Simulation summary

rhombohedral Mg2Pb3S3Se2 (space group R-3m) was studied in HISS, where its lowest zone-center optical phonon frequency (negative if imaginary) equals 33.66 cm⁻¹. Within revTPSS, trigonal Ni4Bi3PTe4 (space group P3m1) is found to have an average DOS within approximately ±0.4 eV of the Fermi level of 0.455 states/eV per atom. When CdSe (wurtzite, P63mc) is measured, the thermal conductivity is 6.2 W/(m K) (single crystal). Within DFT-PBEsol, sphalerite-type CdSe is found to have an average κL at 300 K of 8.885 W/m·K and an average κL at 300 K (isotopically pure) of 9.203 W/m·K. Within r²SCAN+D3(BJ), monoclinic BaBi2O4 (space group C2/m) ((100) biaxial strain, ε = -1.2%) is found to have a cell length a of 19.80 Å, a unit cell dimension b of 4.376 Å, a lattice parameter c of 6.078 Å, a ρ_calc of 7.816 g/cm^3, an average nearest-neighbor distance of 2.150 Å and a d_min(Ba–first shell) of 2.637 Å. Within MACE-MPA-0 (machine-learned potential), rhombohedral SnHgS2 (space group R-3m) is found to have a C44 of 2.82 GPa and a Poisson's ratio (Hill) of 0.275. monoclinic CuInW2O8 (space group C2/c) was studied in HSEsol, where its calculated E_gap equals 2.00 eV. orthorhombic NaMgLa2 (space group Pmm2) was studied in MS0, where its average DOS within approximately ±0.2 eV of the Fermi level equals 0.889 states/eV per atom and its avg. Fermi velocity vF equals 3.822 10⁵ m/s. Within DFT-HSE06, tetragonal Cu2AgZn (space group P4mm) is found to have a calculated E_gap of 0.00 eV. orthorhombic W2TiC2Si (space group Amm2) was studied in HSEsol+SOC, where its average DOS within approximately ±0.2 eV of the Fermi level equals 0.407 states/eV per atom. rhombohedral KLaIn2Br6 (space group R3) was studied in DFT-PBEsol, where its bulk elastic modulus equals 13 GPa. Within DFT-r2SCAN, monoclinic Hf3TiO8 (space group C2/m) ((001) biaxial strain, ε = -1.6%) (remark: without LO-TO splitting) is found to have a maximum zone-center phonon frequency (no LO-TO splitting) of 816 cm⁻¹. Within vdW-DF3-opt2, rhombohedral Ca2AuO2Br (space group R-3m) is found to have a V/N of 19.6 A^3/atom. Within DFT-r2SCAN, tetragonal CoPtNi2 (space group P4/mmm) is found to have a lowest zone-center optical phonon frequency (negative if imaginary) of 151.5 cm⁻¹. ThSe2Cl2 (space group C2/m) (-1.5% biaxial strain in the (001) plane) was studied in r²SCAN+D3(BJ) (remark: without LO-TO splitting), where its maximum zone-center phonon frequency (no LO-TO splitting) equals 294 cm⁻¹. monoclinic Pb3Zn2Se5 (space group C2/m) was studied in DFT-PBEsol, where its formation energy equals -0.43 eV/atom. cubic Ba2AlTaO6 (space group Fm-3m) (in the Sr2AlTaO6 lattice) was studied in GW (G0W0 from r²SCAN), where its calculated direct band gap equals 5.576 eV. Within DFT-PBEsol, orthorhombic Na3SbS2Se2 (space group Fmm2) is found to have a bulk elastic modulus of 21 GPa. Within DFT (LDA), orthorhombic TiNbRh4Al2 (space group Pmm2) (in the TiNbCo4Al2 lattice) (remark: doubtful: the average over energy may be far from the value at the Fermi level itself, and can even change the other way) is found to have an average DOS within approximately ±0.2 eV of the Fermi level of 0.646 states/eV per atom. Within DFT-r2SCAN, orthorhombic Al2AsSb (space group Pmn21) is found to have a V/N of 26.0 A^3/atom. Within RS-DDH+SOC, rhombohedral KBiTe2 (space group R3m) is found to have a calculated direct band gap of 1.034 eV. Within r²SCAN+rVV10, PbSiO4 (space group P2221) (remark: doubtful: it relaxed to a cell whose proportions differ from the given one's by over 8%) is found to have a V/N of 16.5 A^3/atom. Within DFT-r2SCAN, orthorhombic BaZnLa2O5 (space group Immm) is found to have a lowest zone-center optical phonon frequency (negative if imaginary) of -100.1 cm⁻¹, an ε∞ (isotropic average) of 4.409 and a long-wavelength index of refraction (isotropic average) of 2.100. monoclinic BiTeS (space group C2/m) (under uniaxial strain of +3.6% in the [010] direction, other dimensions fixed) was studied in DFT-PBEsol, where its stress along the uniaxial loading direction (positive for tension) equals 1.789 GPa. TaTi2SiC4 (space group P3m1) (-2.4% uniaxial strain along [0001]) was studied in DFT-PBEsol, where its average DOS within approximately ±0.2 eV of the Fermi level equals 0.266 states/eV per atom, its ΔE vs. the undeformed cell equals 4.106 meV per atom and its stress along the uniaxial loading direction (positive for tension) equals -4.227 GPa.